According to r2SCAN+rVV10, C14H11Cl2NO in Cc, No. 9 has a formation enthalpy of -0.12 eV per atom.

At the r2SCAN+rVV10 level, PdTa2Se6 in C2/m, No. 12 shows a plasma frequency ωp of 1.58 eV, a Fermi velocity vF (rms) of 3.63 ×10⁵ m/s, a product of resistivity and mean free path of 81.8 ×10⁻¹⁶ Ω m², a min. plasma freq. of 0.28 eV, a ħω_p (max) of 2.56 eV and a ρ0λ along the best axis of 32.9 ×10⁻¹⁶ Ω m².

At the r²SCAN level, Al9Mg4CuSi9O36 in P2, No. 3 shows an O 2p electron count per atom (filled states) of 5.2 and a centroid of the occupied O 2p PDOS (E_VBM = 0) of -4.76 eV.

At the r2SCAN+rVV10 level, AuLuS2 in P63/mmc, No. 194 shows an electron eff. mass (ab plane) of 0.77 mₑ and a me*[001] of 0.33 mₑ.

At the r²SCAN level, Ta6GaSb in Pm-3 shows a volume-normalized absorption cross section of a small nanosphere in water (400–700 nm) of 11 μm²/μm³ and a volume-normalized absorption cross section of a small nanosphere in water (700–1350 nm) of 4.4 μm²/μm³.

At the r²SCAN level, Cu3Ni12Mn in P4/mmm, No. 123 shows a first-neighbor distance r(Ni–Cu) of 2.47 Å, a closest Ni–Ni contact distance of 2.47 Å and a first-neighbor distance r(Mn–Ni) of 2.48 Å.

According to r²SCAN, cubic Zn-Cl boracite (zinc chloroborate) has a mean atoms-in-molecules (AIM) charge on Zn of 1.42 e, a mean atoms-in-molecules (AIM) charge on B of 2.43 e, a mean atoms-in-molecules (AIM) charge on O of -1.58 e and a mean atoms-in-molecules (AIM) charge on Cl of -0.75 e.

According to r2SCAN+rVV10, C24H20N2O10 in P1, No. 1 has a ΔE(VB1–VB2) of 0.21 eV.

According to r²SCAN, Ir3MnSr2Ge4 in P-4m2, No. 115 has a Ge 4p electron count per atom (filled states) of 3.0 and a centroid of the occupied Ge 4p PDOS (EF = 0) of -3.53 eV.

At the r²SCAN level, Zr2CaBaO6 in P4/mmm, No. 123 shows an electron density-of-states effective mass of 1.5 mₑ, a 300 K effective density of conduction-band states NC of 4.4e+19 cm⁻³, a CB1–CB2 separation of 0.00 eV, an effective hole mass of 2.0 mₑ, a density-of-states mass md* for holes of 6.1 mₑ and an effective density of states in the valence band at 300 K of 3.7e+20 cm⁻³.

At the r²SCAN level, Zn5Pt5Y2 in Pmmm, No. 47 shows an unscreened Drude plasma frequency ħω_p of 5.11 eV, an unscreened plasma energy (minimum over polarisation directions) of 4.12 eV, a ħω of the lowest plasmon of 12.63 eV, a Q_LSP (−ε′/ε″) at 633 nm of 0.77, a solar-weighted absorptance of an optically thick sample of 34 % and a light transmittance τv of a 10 nm layer of 38 %.

At the r²SCAN level, LuPtAs in P63/mmc shows a density of states at the Fermi energy of 0.20 per eV per atom.

At the r2SCAN+U shifted to the HSE06 gap level, SnFeMg30O32 in P4/mmm, No. 123 shows a direct absorption edge (α = 1 μm⁻¹) of 3.01 eV, a computed E_onset − Eg of 0.12 eV, a direct absorption edge (α = 10 μm⁻¹) of 3.46 eV, a direct optical absorption coefficient α at λ = 589 nm of 0.00 per μm and an ideal solar cell efficiency for a 0.5 μm thick absorber with direct absorption only of 3.9 %.

According to r²SCAN, Zr3O in P6322, No. 182 has an interband part of Im ε(ω) at a photon energy of 0.5 eV of 55, an interband part of Im ε(ω) at a photon energy of 0.75 eV of 31, an interband part of Im ε(ω) at a photon energy of 1 eV of 34, an interband part of Im ε(ω) at a photon energy of 1.25 eV of 28, an interband part of Im ε(ω) at a photon energy of 1.5 eV of 24 and an interband part of Im ε(ω) at a photon energy of 2 eV of 20.

According to r²SCAN, FrRuS2O8 in C2/m, No. 12 has a computed direct band gap of 0.76 eV and a computed fundamental gap including spin–orbit effects of 0.75 eV.

At the r²SCAN level, RuZnCa2O6 in C2/m, No. 12 shows a C44 of 36.5 GPa, a C55 of 55.6 GPa, a C66 of 26.1 GPa, a C15 of -14.1 GPa, a C25 of -0.4 GPa and a C35 of -25.0 GPa.

According to r²SCAN, PrCeN2 in R-3m, No. 166 has a reflectance dip wavelength of 520 nm and a reflectivity at the dip of 22 %.

At the r²SCAN level, Pt8NiMo2 in C2/m, No. 12 shows a plasma frequency ωp of 3.62 eV, a Fermi velocity vF (rms) of 2.93 ×10⁵ m/s, a product of resistivity and mean free path of 12.2 ×10⁻¹⁶ Ω m², a min. plasma freq. of 3.04 eV, a ħω_p (max) of 3.99 eV and a ρ0λ along the best axis of 10.3 ×10⁻¹⁶ Ω m².

At the HSE06 level, K2SrZn3F12 in R-3m shows a computed energy gap for one spin direction of 8.08 eV.

According to r²SCAN, Pt2LaAs2 in P4/nmm, No. 129 has an unscreened Drude plasma frequency ħω_p of 3.90 eV, an unscreened plasma energy (minimum over polarisation directions) of 2.67 eV, a ħω of the lowest plasmon of 13.38 eV, a solar-weighted absorptance of an optically thick sample of 47 %, a light transmittance τv of a 10 nm layer of 30 % and a spectral extent of optical hyperbolicity of 0.00 eV.

According to r²SCAN, Fe2IrPt2 in Immm has a Fe-site Vzz of -1.87 ×10²¹ V/m² and an iron electric field gradient (EFG) asymmetry parameter of 0.26.

According to r²SCAN, Pt2Zn2Ga in P-3m1 has a spectral extent of optical hyperbolicity of 0.00 eV and a mean interband ε″ (800–2500 nm) of 28.

According to r2SCAN+rVV10, In3Se4 in R-3m, No. 166 has a CIE L* of 60, a CIELAB a* of -3, a yellowness (b*) of -8 and a C* (CIELAB color) of 8.

At the r2SCAN+rVV10 level, NpNa2K2S4 in C2/m, No. 12 shows a first-neighbor distance r(Np–S) of 2.68 Å, a first-neighbor distance r(Na–S) of 2.70 Å and a first-neighbor distance r(K–S) of 3.10 Å.